DFT results

WC-type CrC [P-6m2], -2% biaxial strain in the (0001) plane by PBEsol -> density of states within about 0.2 eV of the Fermi energy 0.286 states/eV per atom, average Fermi velocity 4.091 10⁵ m/s, elastic strain energy 15.54 meV per atom, average in-plane stress (tensile positive) -15.79 GPa